Calculated properties

| formula | space group | case | theory | remark | surface energy per unit area [J m-2] | measured |
|---|---|---|---|---|---|---|
| tetragonal Bi2O2Se | I4/mmm | (101) face, 7.4 Å slab | PBEsol | - | 0.48 | - |
| rhombohedral ScTaC2 | R-3m | (11-20) face, 4.8 Å slab | PBEsol | - | 3.64 | - |
| rhombohedral Cs4PBr | R-3m | (11-20) face, 12.5 Å slab | PET-OMat-S (machine-learned potential) | - | 0.08 | - |
| monoclinic RuNiGeSi | P21 | (001) face, 9.5 Å slab | PBE | - | 1.53 | - |
| tetragonal NiO2 | I4/m | (110) face, 20.0 Å slab | LDA | doubtful: it includes the strain energy of another functional's geometry | 0.99 | - |
| rhombohedral LiInO2 | R-3m | (11-20) face, 7.9 Å slab | LDA | doubtful: it includes the strain energy of another functional's geometry | 1.59 | - |
| monoclinic MnFe2Ni3 | P2/m | (001) face, 18.2 Å slab | PBEsol | - | 2.53 | - |
| trigonal TaWMoP3 | P3m1 | (11-20) face, 6.5 Å slab | PBEsol | - | 2.68 | - |
| orthorhombic RhTe2 | Pnnm | (100) face, 13.5 Å slab | revPBE | doubtful: it includes the strain energy of another functional's geometry | 0.76 | - |
| chalcopyrite AgAlSe2 | - | (110) face, 8.5 Å slab | r2SCAN | - | 0.42 | - |
| YPtGa3 | I-4m2 | (100) surface, 6.1 Å film | r2SCAN | doubtful: it includes the strain energy of another functional's geometry | 1.22 | - |
| wurtzite AlAs | - | (11-20) face, 8.1 Å slab | PBE | - | 0.63 | - |
| tetragonal TiHfCN | P4/mmm | (110) face, 8.9 Å slab | PBEsol | - | 1.52 | - |
| hexagonal Re2N | P63/mmc | (10-10) face, 7.4 Å slab | PET-OMat-S (machine-learned potential) | - | 2.66 | - |
| Nb | - | (110) face, 9.2 Å slab | PBE | doubtful: it includes the strain energy of another functional's geometry | 2.05 | Nb (Im-3m): mean surface energy 2.1 J/m² (high temperature, printed temperature unit doubtful) |
| hexagonal MoP | - | (11-20) face, 9.6 Å slab | PBE | doubtful: it includes the strain energy of another functional's geometry | 2.39 | - |
| Ni | - | (111) face, 17.8 Å slab | MACE-MPA-0 (machine-learned potential) | - | 2.61 | Ni (Fm-3m): mean surface energy 2.28 J/m² (solid-vapor surface) |
| tetragonal PdAu3 | I4/mmm | (100) face, 4.1 Å slab | LDA (VWN) | doubtful: it includes the strain energy of another functional's geometry | 1.65 | - |
| Co2Pd | I4/mmm | (110) surface, 5.6 Å film | MACE-MPA-0 (machine-learned potential) | - | 1.87 | - |
| monoclinic PtPdSi | C2/m | (100) face, 6.5 Å slab | SevenNet-l3i5 (machine-learned potential) | doubtful | 1.14 | - |
| alpha-quartz GeO2 | P3121 | (0001) surface, 9.4 Å film | LDA | - | 1.15 | - |
| orthorhombic FeCoB2 | Pmc21 | (010) face, 11.7 Å slab | PBEsol | - | 3.50 | - |
| trigonal AgCu2 | P-3m1 | (11-20) face, 6.7 Å slab | PBEsol | - | 1.37 | - |
| C49-TiSi2 | - | (001) face, 5.3 Å slab | PBEsol | - | 1.93 | - |
| orthorhombic V2RuCoSi2 | Pmn21 | (100) face, 5.5 Å slab | PBE | - | 2.61 | - |
| Ta2WMo | Immm | (010) surface, 4.6 Å film | EAM (force field) | - | 2.18 | - |
| orthorhombic B3SbAs2 | Imm2 | (010) face, 15.7 Å slab | PBEsol | - | 1.70 | - |
| L11 NiCu | - | (10-10) face, 5.7 Å slab | vdW-DF-C09 | doubtful: it includes the strain energy of another functional's geometry | 2.85 | - |
| tetragonal Ta5As4 | I4/m | (110) face, 13.8 Å slab | PBEsol | - | 1.15 | - |
| B20 NiSi | - | (001) face, 9.0 Å slab | PW91 | doubtful: it includes the strain energy of another functional's geometry | 0.93 | - |
| cubic GeNiSi | F-43m | (110) face, 3.9 Å slab | PET-OMat-S (machine-learned potential) | - | 0.96 | - |
| Na2LiGaAs2 | Cmce | (110) surface, 13.9 Å film | PBE+D3(BJ) | doubtful: it includes the strain energy of another functional's geometry | 0.74 | - |